First-principles data

Calculations on CeCuInS3 (Cmcm) with DFT (r2SCAN) yield a volume of 23.9 Å³/atom. Calculations on hexagonal Ta3B2S (P6_3/mmc, no. 194) with DFT (r2SCAN) yield a permittivity at 633 nm (ε1) of 2.1 and a permittivity at 633 nm (ε2) of 19. With DFT (r2SCAN), we obtain for NaSbP2S6 (P21) an electron density of states mass of 6.0 m_e, an effective density of conduction states at 300 K of 3.7e+20 per cm³, a distance to the next conduction band of 0.08 eV, a hole mass of 2.2 m_e, a hole density of states mass of 2.7 m_e and an effective density of valence states at 300 K of 1.1e+20 per cm³. Calculations on orthorhombic YNi5Zn7 (Imm2, no. 44) with DFT (r2SCAN) yield an interband ε2 (0.5 eV) of 104, an interband ε2 (0.75 eV) of 54, an interband ε2 (1 eV) of 39, an interband ε2 (1.25 eV) of 26, an interband ε2 (1.5 eV) of 22 and an interband ε2 (2 eV) of 18. Calculations on cubic Cu2P (Fm-3m, no. 225) with DFT (r2SCAN) yield a mean Bader basin volume (Cu) of 11.9 Å³ and a mean Bader basin volume (P) of 16.6 Å³. With DFT (r2SCAN), we obtain for Mn3Fe (Immm) a volume of 12.6 Å³/atom. Calculations on hexagonal Zr3Ru3SiP2 (P-62m, no. 189) with DFT (r2SCAN) yield a states at the Fermi level per eV per atom of its element (Zr 4d) of 0.62, a states at the Fermi level per eV per atom of its element (Ru 4d) of 0.54, a states at the Fermi level per eV per atom of its element (Si 3p) of 0.25 and a states at the Fermi level per eV per atom of its element (P 3p) of 0.088. With DFT (r2SCAN), we obtain for rhombohedral Sc7BCl12 (R3, no. 146) a hole mass (in the ab plane) of 10 m_e and a hole mass (along c) of 7.3 m_e. With DFT (r2SCAN), we obtain for tetragonal ThOs2Ge2 (I4/mmm, no. 139) a states at Fermi level with spin-orbit coupling of 0.51 per eV per atom. With DFT (r2SCAN), we obtain for KPtGe2 (Cmcm) a reflectance (450 nm) of 36 %, a reflectance (550 nm) of 46 %, a reflectance (633 nm) of 46 % and a reflectance (650 nm) of 47 %. Calculations on tetragonal Ca5AgZn4 (P4/mmm, no. 123) with DFT (r2SCAN) yield a states at the Fermi level of 0.64 per eV per atom. Calculations on monoclinic CsTl2CrCl6 (P2_1/c, no. 14) with r²SCAN+U+rVV10 yield a band centre from the valence band top (filled shells, Cr 3d) of -2.46 eV, an electrons per atom (filled shells, Cl 3p) of 5.5 and a band centre from the valence band top (filled shells, Cl 3p) of -2.17 eV. Calculations on orthorhombic BaPd2Ga (Pmmn, no. 59) with DFT (r2SCAN) yield a nearest neighbours (Pd–Ga) of 2.58 Å and a nearest neighbours (Ba–Pd) of 3.28 Å. With DFT (r2SCAN), we obtain for Sc2HfAl9 (P4/mmm) a bulk modulus of 100 GPa. Calculations on orthorhombic NiTiTe2 (Pmna, no. 53) with r²SCAN+rVV10 yield a mean interband ε2 from 800 to 2500 nm of 16. Calculations on tetragonal Ta2MoIr (P4/mmm, no. 123) with DFT (r2SCAN) yield an absorption of a small sphere in water (400 to 700 nm) of 9.2 μm²/μm³ and an absorption of a small sphere in water (700 to 1350 nm) of 3.8 μm²/μm³.